DFT results

## 2H-AlN, Re substituting for Al (ReAl), 1 × 10^20 defects per cm^3, each with charge +2 and 2 unpaired electrons, no phonon scattering by free carriers
PBEsol (partly with r2SCAN force constants) + T-matrix and Boltzmann transport results
remark: the same calculation in r2SCAN missed its lab check on dopants that give free carriers; leaves out scattering by the defect's spin or reorientation
mean phonon-defect scattering rate from the mass change alone (2 THz): 9.5 ns⁻¹
mean phonon-defect scattering rate from the mass change alone (3 THz): 210 ns⁻¹
mean phonon-defect scattering rate from the mass change alone (4 THz): 410 ns⁻¹
mean phonon-defect scattering rate from the mass change alone (6 THz): 72 ns⁻¹
mean phonon-defect scattering rate from the mass change alone (8 THz): 65 ns⁻¹
mean phonon-defect scattering rate from the mass change alone (12 THz): 72 ns⁻¹